DFT results

1. polar Pca2₁ HfO2 with cation-site Al and anion-site H fractions of 6.25% and 3.12% respectively, zero stress, single Hf30Al2O62H2 SQS, single domain, axis 1 ∥ long axis, axis 3 ∥ P (fluorite reference): DFT-HSE06 (remark: not checked against measurements) d33 -2.5 pm/V, d31 -4.5 pm/V, d32 -1.2 pm/V, d15 -5.0 pm/V, d24 5.4 pm/V, effective thin-film piezoelectric constant d33,f, clamped in plane, along c -4.04 pm/V